Computed values

## silicon dangling bond with two Si neighbors and one O neighbor, near the interface between Si(001) and HfO2, 0.4 Å into the Si from interface 1, the upper (001) face of Si against HfO2, total charge 0, reaction: Si• + H2O → Si-OH + H
HSE06 hybrid DFT results
remark: one path at one site in one model; the released atom ends up bonded, not free; an end point may not be fully relaxed; not checked against measurements
energy change from the isolated neutral dangling bond and gaseous H2O to the final state: -0.42 eV